Crystal	Space group	System	Theory	Theoretical band gap [eV]	measured
Ca3SnF2	Cmcm, #63	-	LDA	0.98	-
GaSb2O4Br	P4/mmm, #123	-	M11	7.01	-
WH	P63/mmc, #194	-	TASK	0.00	-
Ga3NP2	P63mc, #186	-	r2SCANh	0.20	-
BeCd4S5	I-4m2, #119	-	GGA-PBEsol	1.30	-
Zn3ScS4	Cmmm, #65	-	rev-vdW-DF2	0.00	-
W3V	Fm-3m, #225	-	vdW-DF	0.00	-
Ta3NbAsSb3	Cm, #8	-	HISS	0.00	-
NaCaAs	F-43m, #216	-	mBEEF	2.39	-
CaGa3Al	I4mm, #107	-	HSE	0.00	-
BaSi2	P4332	-	HSE	0.37	BaSi2 (orthorhombic, BaSi2 type, Pnma): band gap = 1.3 eV (300 K, indirect; one of two listed values)
Ag3AsSe4	P-43m, #215	-	PBEsol+SOC	0.00	-
Mg2Si2PSbAs2	C2, #5	-	DD-RSH-CAM	1.61	-
DyAg3Ga2	P6/mmm, #191	-	r²SCAN	0.00	-
PbCd3S2Te2	P3m1, #156	-	HSE12s	1.14	-
Cs2GeF2Cl4	I4/mmm, #139	+3% biaxial strain in (001), no Poisson relaxation	DD-PBE0	7.05	-